{"compound": "otherwise H-covered Si(001)-2×1", "system": "band of the antisymmetric Si-H stretch of SiH3 bonded to Si (2 modes per cell) at the reacting site after the step Si2H6(g) → Si2H5* + H* (at the two atoms of one dimer (bare Si and bare Ge)), 2.4 nm² cell", "method": "r2SCAN+rVV10", "remark": "the product may have lower forms", "harmonic vibrational frequency of the band's lowest mode [1/cm]": 2210, "ω_harm (highest mode of the band) [1/cm]": 2220, "harmonic vibrational frequency for an electric field normal to the surface [1/cm]": 2212, "harmonic vibrational frequency (E ∥ surface) [1/cm]": 2219}